Calculated properties

r2SCAN+rVV10 gives a Zn atom (in C2H5Zn; bonded to C, and to 3 Ag of the surface) of the adsorbed product of the step ZnEt2 → ZnEt* + Et* on uncovered (111) face of silver (adsorbed at a surface density of 0.87 × 10¹⁴ per cm²) (remark: the product may have lower forms) a Zn–C bond length of 1.96 Å, a shortest Zn–Ag bond length to the surface of 2.62 Å, a largest Zn(adsorbate)–Ag(surface) bond distance of 2.65 Å and a height relative to the topmost heavy atom of the surface before adsorption of 2.0 Å.